Calculated properties

compound & symmetry & functional & result \\
\hline
cubic cesium calcium molybdenum fluoride (Cs2CaMoF6) & Fm-3m, no. 225 & r²SCAN & D_calc 4.88 g/cm3; signed distance to the hull of all other phases (positive above) 250 meV per atom; E_coh 4.40 eV/atom \\
Na3PSe4 & P-421c & r²SCAN & atomic volume 24.5 Å³/atom \\